First-principles data

Within GGA-PBEsol, lithium orthoniobate (Li3NbO4) (Imm2) (remark: without LO-TO splitting) is found to have a top optical phonon of 874 cm-1.
Within r2SCAN meta-GGA, RbKBr2F2 (Cmcm) (+3% equibiaxial strain in (100), other strain components zero) (remark: without LO-TO splitting) is found to have a top optical phonon of 273 cm-1.